Ag3Cu2Y6Zn (#107) by PET-OMAD-S (machine-learned potential) -> formation energy -0.3 eV/atom
MoSi2W (#99) by hybrid DFT (HSE06) (remark: doubtful: it includes the strain energy of another functional's geometry) -> formation energy -0.3 eV/atom
Ba2O5W (#62) by hybrid DFT (HSE06) -> formation energy -2.7 eV/atom
CoTi5 (#194) by DFT (r2SCAN) -> formation energy -0.1 eV/atom
N8Ti3Zr5 (#123) by DFT (LDA) (remark: doubtful: it includes the strain energy of another functional's geometry) -> formation energy -2.1 eV/atom
AlS4SrV (#125) by PET-OMat-S (machine-learned potential) -> formation energy -1.3 eV/atom
Hf4S8Se2V (#8) by r²SCAN+D3(BJ) -> formation energy -1.6 eV/atom
Pd4Cu3In2 (C2/m) by DFT (r2SCAN) -> formation energy -0.3 eV/atom
PbBiPO5 (P-1) by DFT (PBEsol) -> formation energy -1.8 eV/atom
CuNi2P3V18 (#143) by vdW-DF2 (remark: doubtful: it includes the strain energy of another functional's geometry) -> formation energy -0.2 eV/atom
O2SSc6Zr3 (#12) by DFT (r2SCAN) -> formation energy -1.3 eV/atom
AuGaZn4 (#123) by PET-OMat-S (machine-learned potential) -> formation energy -0.1 eV/atom